DFT results

When the (110) surface of Ba2Sr2O(O2)3 (P4/mmm) is calculated with band alignment in G0W0 (on r2SCAN's bands) (remark: the crystal distorts in a learned potential), the ionisation energy by G0W0 is 4.61 eV and the electron affinity by G0W0 is 0.38 eV.

We ran band alignment in G0W0 (on r2SCAN's bands) on titanium pyrophosphate(12-1) (P21/c) (remark: about 0.4 eV more on a face of like energy) and found that its ionisation energy by G0W0 is 11.81 eV and its electron affinity by G0W0 at the most stable face is 6.04 eV.

When InGeAsO6(11-21) (P321) is calculated with band alignment in G0W0 (on r2SCAN's bands) (remark: about 0.4 eV more on a face of like energy), the ionisation energy by G0W0 is 9.48 eV and the electron affinity by G0W0 at the most stable face is 5.18 eV.

When Bi2CaSrNa6O10(10-1) (C2) (against: water) is calculated with band alignment in G0W0 (on r2SCAN's bands) (remark: a learned potential puts a cut that couldn't be used 0.16 J/m² lower), the ionisation energy by G0W0 is 6.33 eV, the electron affinity by G0W0 is 2.76 eV, the margin for making hydrogen at pH 7 by G0W0 is 1.27 eV, the margin for making oxygen at pH 7 by G0W0 is 1.08 eV and the limiting margin for splitting neutral water by G0W0 at the most stable face is 1.08 eV.